Q: What does r2SCAN+D4 give for PCl4 [Cm]?
A: The calculated bandgap energy is 2.7 eV.

Q: What does r2SCAN give for Ti2NiSi6 [Cmmm]?
A: The calculated bandgap energy is 0.0 eV.